{"formula": "H₄MnO₂Br₂", "sg": "C2/m", "case": "+3% uniaxial strain along [010]", "xc": "DFT-PBEsol", "remark": "not the ground state; doubtful", "hole eff. mass (directional harmonic avg.) [m_0]": 1.856}
{"formula": "Be₃HgS₂Se₂", "sg": "Pmm2", "xc": "DFT-r2SCAN", "remark": "doubtful", "hole eff. mass (directional harmonic avg.) [m_0]": 0.681}